First-principles data

Compound	Space group	System	Method	Remark	Result
cubic TiNi2Pb	Fm-3m, no. 225	-	OFR2	-	density of states within about 0.2 eV of the Fermi level 0.630 states/eV per atom; mean Fermi velocity 3.358 10⁵ m/s
orthorhombic TiIrCu	Cmcm, no. 63	at 2.5 GPa	HSEsol	-	density of states within about 0.2 eV of the Fermi level 0.181 states/eV per atom
monoclinic TaMoGe2Si2	C2/m, no. 12	-	LDA (VWN)	-	density of states within about 0.2 eV of the Fermi level 0.286 states/eV per atom
hexagonal PdSn	P63/mmc, no. 194	-	HISS	-	density of states within about 0.2 eV of the Fermi level 0.361 states/eV per atom; mean Fermi velocity 10.81 10⁵ m/s
CaRu2As2	I4/mmm	-	r²SCAN	-	density of states within about 0.2 eV of the Fermi level 0.275 states/eV per atom; Drude plasma energy (mean over directions) 3.827 eV; Drude plasma energy (in the basal plane) 3.399 eV; Drude plasma energy (along c) 4.564 eV; resistivity times mean free path, ρλ (mean over directions) 20.86 10⁻¹⁶ Ω m²; resistivity times mean free path, ρλ (in the basal plane) 25.54 10⁻¹⁶ Ω m²
monoclinic ordered W0.5Mo0.5	P21/m, no. 11	-	r²SCAN	-	density of states within about 0.2 eV of the Fermi level 0.480 states/eV per atom; mean Fermi velocity 7.784 10⁵ m/s; Drude plasma energy (mean over directions) 7.907 eV; resistivity times mean free path, ρλ (mean over directions) 7.345 10⁻¹⁶ Ω m²; energy relative to the Cmmm structure 1.18 meV/atom
cubic Mg3ZnN	Pm-3m, no. 221	-	r²SCAN	-	density of states within about 0.2 eV of the Fermi level 0.301 states/eV per atom; Drude plasma energy (mean over directions) 4.648 eV; resistivity times mean free path, ρλ (mean over directions) 16.55 10⁻¹⁶ Ω m²
tetragonal BaYCa2Pt	P4/mmm, no. 123	-	HSE	doubtful	density of states within about 0.2 eV of the Fermi level 0.682 states/eV per atom